Simulation summary

O vacancy with 2 H atoms added near the interface between SiO2 and the polar faces of GaN, 0.7 Å into the amorphous SiO2 from interface 1, the Ga face, (0001), of GaN against SiO2 | HSE06 (remark: one site in one model; the passivant doesn't stay bonded at the defect; this method missed its lab check) | isotropic Ga-69 hyperfine coupling of the atom with the most spin (charge state +3) 2995.1 MHz